formula & space group & theory & remark & result \\
\hline
Cs2K2CdAs2 & R-3m & SevenNet-l3i5 (machine-learned potential) & - & energy of formation -0.43 eV/atom \\
Sr$_{2}$PtIn$_{6}$ & P$\bar{3}$m1 & hybrid DFT (HSE06) & - & calculated band gap 0.00 eV \\
CaAg$_{2}$Zn$_{2}$ & I4/mmm & PET-MAD-S 1.6 (machine-learned potential) & - & elastic constant C44 19.71 GPa; Poisson's ratio (Hill average) 0.388; longitudinal speed of sound in a polycrystal 3.417 km/s; transverse speed of sound in a polycrystal 1.464 km/s; elastic Debye temperature 180.7 K \\
TiCoNiAl & F$\bar{4}$3m & DFT (r2SCAN) & doubtful: a missing or small moment may come from starting with too little spin, or none & density of states within about 0.4 eV of the Fermi level 0.855 states/eV per atom \\